Pd<sub>2</sub>Si (No. 189), Fe<sub>2</sub>P prototype, fully relaxed shear in the (11-20)[0001] slip system | r2SCAN | Pd-Si bond length (most elongated bond of this type) under a shear strain of 0%: 2.651 Å | Pd-Si bond length (most elongated bond of this type) under a shear strain of 1.4%: 2.670 Å | Pd-Si bond length (most elongated bond of this type) under a shear strain of 3.5%: 2.701 Å | Pd-Si bond length (most elongated bond of this type) under a shear strain of 7%: 2.762 Å | Pd-Si bond length (most elongated bond of this type) under a shear strain of 8.8%: 2.863 Å | Pd-Si bond length (most elongated bond of this type) under a shear strain of 10.5%: 2.978 Å